First-principles data

When rhombohedral HfS3Se3Sn2 (R3) is calculated with HSE06+D3(BJ), the m_e* is 0.47 m_0.